r2SCAN+rVV10 shifted to the HSE06 gap predicts that monoclinic C2H3AgN6O2 [P2_1/c] has a n(0) of 1.89, an electronic part of the relative permittivity (εel) of 3.56, an index of refraction at 589 nm of 1.94, a Δn(λ → ∞) of 0.445, a Δn at 589 nm of 0.504 and an Abbe coefficient of 21.
r2SCAN shifted to the HSE06 gap predicts that Ca2ScTaO6 [P21/c] has a n(0) of 2.00, an electronic part of the relative permittivity (εel) of 4.01, an index of refraction at 589 nm of 2.04, a Δn(λ → ∞) of 0.013, a Δn at 589 nm of 0.015 and an Abbe coefficient of 36.